DFT results

tetragonal CaNiIrSi₂ (No. 119); r2SCAN; states at the Fermi level per eV per atom of its element (Ca 3d) 0.28; states at the Fermi level per eV per atom of its element (Ni 3d) 0.48; states at the Fermi level per eV per atom of its element (Ir 5d) 0.46; states at the Fermi level per eV per atom of its element (Si 3p) 0.28
tetragonal ZrNiPt₂ (No. 139); r2SCAN; states at the Fermi level per eV per atom of its element (Zr 4d) 0.33; states at the Fermi level per eV per atom of its element (Ni 3d) 0.61; states at the Fermi level per eV per atom of its element (Pt 5d) 0.26